DFT results

indium gallium zinc oxide (InGaZnO4) (space group #10), Hg on the Ga site, with its cations ordered, in its lowest form at each charge
functional: HSE
remark: not checked against measurements
(0/+) thermodynamic transition level above the valence band edge: 0.41 eV
pressure coefficient of the energy separation from the VBM up to the (+1/0) level: 0 meV/GPa
pressure coefficient of EC − ε(+1/0): 23 meV/GPa

yttrium aluminum nitride (YAl3N4) (space group #8), B on the N site, an ordered alloy, on the 2a site with 2 Al + 2 Y neighbours at a mean 1.99 Å
functional: G0W0 from r²SCAN + r²SCAN relaxation energies
remark: the host's gap may be too narrow; not converged with the cell's size; not checked against measurements
(+/2+) thermodynamic transition level above the valence band edge: 2.44 eV
(0/+) thermodynamic transition level above the valence band edge: 2.63 eV
(−/0) thermodynamic transition level above the valence band edge: 3.70 eV

S adatom on a freestanding 2H-WS2 monolayer
functional: HSE
remark: such values missed their lab check
(−/0) thermodynamic transition level above the valence band edge: 2.75 eV
(−/0) thermodynamic transition level below the conduction band edge: -0.39 eV
charge-state transition energy E(0/-1) on the absolute vacuum scale: -3.36 eV

monoclinic HfO2 (space group P21/c), Mg on Hf's site next to a vacancy of O, in its lowest form at each charge
functional: HSE
remark: its two charges lie on unlike sites or axes; not checked against measurements
(−/0) thermodynamic transition level above the valence band edge: 4.45 eV
pressure coefficient of the energy separation from the VBM up to the (0/-1) level: 4 meV/GPa
pressure coefficient of EC − ε(0/-1): -4 meV/GPa

zinc-blende SiGe (space group F-43m), B on Si's site next to a vacancy of Ge, an ordered alloy, net spin 1 μB at charge 0 and 0 μB at charge -1
functional: HSE
remark: the same atoms are lower as another defect; the spin is unsure
(−/0) thermodynamic transition level above the valence band edge: 0.44 eV
(−/0) thermodynamic transition level below the conduction band edge: 0.66 eV

α-quartz SiO2 (space group P3221), S on O's site next to a vacancy of O, net spin 1 μB at charge +1 and 0 μB at charge 0, in a metastable form at charge 0
functional: r²SCAN
remark: one charge is never the lowest (negative U); this method missed its lab check
(0/+) thermodynamic transition level above the valence band edge: 4.04 eV
(0/+) thermodynamic transition level below the conduction band edge: 2.57 eV

a vacancy of N beside a vacancy of N in free-standing monolayer h-BN
functional: r²SCAN+rVV10 + SOC
remark: such values missed their lab check
(+/2+) thermodynamic transition level above the valence band edge: -1.61 eV
charge-state transition energy E(+2/+1) on the absolute vacuum scale: -7.65 eV
(0/+) thermodynamic transition level above the valence band edge: 0.35 eV
charge-state transition energy E(+1/0) on the absolute vacuum scale: -5.69 eV
(−/0) thermodynamic transition level above the valence band edge: 3.84 eV
charge-state transition energy E(0/-1) on the absolute vacuum scale: -2.20 eV

ordered Ga0.125Al0.875N (space group #8), B interstitial defect, an ordered alloy
functional: G0W0 from r²SCAN + r²SCAN relaxation energies
remark: a lower state may be missing; an unsure finite-size correction; the host's gap may be too narrow; not converged with the cell's size; not checked against measurements
(2+/3+) thermodynamic transition level above the valence band edge: 2.73 eV

Cr adatom on a freestanding 2H-WSe2 monolayer
functional: r²SCAN+rVV10 + SOC
remark: such values missed their lab check
(0/+) thermodynamic transition level above the valence band edge: 0.53 eV
(0/+) thermodynamic transition level below the conduction band edge: 0.88 eV
charge-state transition energy E(+1/0) on the absolute vacuum scale: -4.56 eV

C adatom on a freestanding 2H-MoS2 monolayer
functional: rev-vdW-DF2
remark: the same atoms are lower as another defect; such values missed their lab check
(−/0) thermodynamic transition level above the valence band edge: 1.83 eV
(−/0) thermodynamic transition level below the conduction band edge: -0.10 eV
charge-state transition energy E(0/-1) on the absolute vacuum scale: -4.33 eV

ordered Hf0.5Zr0.5O2 (space group #7), Co on the Hf site, an ordered alloy, in its lowest form at each charge
functional: HSE
remark: not checked against measurements
(2−/−) thermodynamic transition level above the valence band edge: 2.00 eV
pressure coefficient of the energy separation from the VBM up to the (-1/-2) level: 22 meV/GPa
pressure coefficient of EC − ε(-1/-2): -11 meV/GPa

zinc-blende CSi, complex formed by B on the C site and B on the C site, in its lowest form at each charge
functional: DD-r²SCAN
remark: not checked against measurements
(0/+) thermodynamic transition level above the valence band edge: 0.25 eV
pressure coefficient of the energy separation from the VBM up to the (+1/0) level: 0 meV/GPa
pressure coefficient of EC − ε(+1/0): -2 meV/GPa

2H-AlN, Mo interstitial defect
functional: DD-RSH-CAM
remark: a lower state may be missing; less sure for a partly filled d or f shell; this method missed its lab check
(2+/3+) thermodynamic transition level above the valence band edge: 2.38 eV
(2+/3+) thermodynamic transition level below the conduction band edge: 4.02 eV
(+/2+) thermodynamic transition level above the valence band edge: 3.38 eV
(+/2+) thermodynamic transition level below the conduction band edge: 3.02 eV
(0/+) thermodynamic transition level above the valence band edge: 4.35 eV
(0/+) thermodynamic transition level below the conduction band edge: 2.04 eV

baddeleyite (O2Zr), Sn on the Zr site
functional: HSE
remark: the host's gap may be too narrow
(2−/0) thermodynamic transition level above the valence band edge: 4.39 eV
(2−/0) thermodynamic transition level below the conduction band edge: 0.88 eV

O adatom on freestanding monolayer 1T-ZrS2
functional: dielectric-dependent range-separated hybrid r²SCAN
remark: the defect holds the carrier little better than the perfect sheet does; the same atoms are lower as another defect; an unsure charge correction; a charge is only barely stable; such values missed their lab check
(+/2+) thermodynamic transition level above the valence band edge: 0.32 eV
(+/2+) thermodynamic transition level below the conduction band edge: 2.54 eV
charge-state transition energy E(+2/+1) on the absolute vacuum scale: -7.18 eV

cubic La2O3, Bi on the La site, on the 8a site with 6 O neighbours at a mean 2.45 Å
functional: HSE
remark: spin-orbit coupling matters here, and is left out; r2SCAN misplaces the host's 4f levels; the host's gap may be too narrow
(0/2+) thermodynamic transition level above the valence band edge: 1.61 eV
(0/2+) thermodynamic transition level below the conduction band edge: 3.33 eV
(2−/0) thermodynamic transition level above the valence band edge: 3.87 eV
(2−/0) thermodynamic transition level below the conduction band edge: 1.08 eV

trigonal LiNbO3, Na on the Nb site
functional: DD-RSH-CAM
remark: not converged with the cell's size; the carriers may be the host's own; a charge may not be stable
(3+/4+) thermodynamic transition level above the valence band edge: 1.80 eV
(3+/4+) thermodynamic transition level below the conduction band edge: 4.50 eV

beta-N4Si3, As on the Si site, net spin 1 μB at charge -4 and 0 μB at charge -5
functional: HISS
remark: it has rearranged away from the named sites; one charge is never the lowest (negative U); an unsure charge correction; this method missed its lab check
(5−/4−) thermodynamic transition level above the valence band edge: 6.02 eV
(5−/4−) thermodynamic transition level below the conduction band edge: 0.60 eV

wurtzite ZnO (space group P63mc), Rh on Zn's site, net spin 2 μB at charge +1 and 3 μB at charge 0
functional: DD-r²SCAN
(0/+) thermodynamic transition level above the valence band edge: 1.58 eV
(0/+) thermodynamic transition level below the conduction band edge: 1.76 eV

β-Ga2O3, complex formed by N on the O site and Li on the Ga site, in its lowest form at each charge
functional: DD-r²SCAN
remark: not checked against measurements
(2+/3+) thermodynamic transition level above the valence band edge: 2.32 eV
pressure coefficient of the energy separation from the VBM up to the (+3/+2) level: -25 meV/GPa
pressure coefficient of EC − ε(+3/+2): 70 meV/GPa

B4C (space group #8), Sb on the C site, on the 2a site with 6 B neighbours at a mean 1.74 Å
functional: r²SCAN with HSE06 band edges
remark: the host's gap may be too narrow; this method missed its lab check
(−/+) thermodynamic transition level above the valence band edge: 2.94 eV
(−/+) thermodynamic transition level below the conduction band edge: 0.86 eV

anatase (O2Ti), Na on the Ti site
functional: r²SCAN with HSE06 band edges
remark: a charge may not be stable; the host's gap is unsure; the carriers probably lie mostly on the host's atoms
(2+/3+) thermodynamic transition level above the valence band edge: 0.77 eV
(2+/3+) thermodynamic transition level below the conduction band edge: 2.86 eV
(+/2+) thermodynamic transition level above the valence band edge: 0.95 eV
(+/2+) thermodynamic transition level below the conduction band edge: 2.68 eV
(0/+) thermodynamic transition level above the valence band edge: 1.06 eV
(0/+) thermodynamic transition level below the conduction band edge: 2.57 eV

Ru atom inserted into amorphous Zr2Al2O7, mean over cells' lowest sites
functional: r²SCAN+rVV10 on r²SCAN geometries
remark: not checked against measurements; a learned potential made the glass
(3+/4+) thermodynamic transition level above the valence band edge: 1.02 eV
(2+/3+) thermodynamic transition level above the valence band edge: 1.81 eV
(0/2+) thermodynamic transition level above the valence band edge: 2.46 eV
(−/0) thermodynamic transition level above the valence band edge: 3.69 eV

rutile GeO2 (space group #136), B on the Ge site
functional: G0W0 from r²SCAN + r²SCAN relaxation energies
remark: the host's gap may be too narrow; the carriers probably lie mostly on the host's atoms; not converged with the cell's size; not checked against measurements
(2+/3+) thermodynamic transition level above the valence band edge: 0.74 eV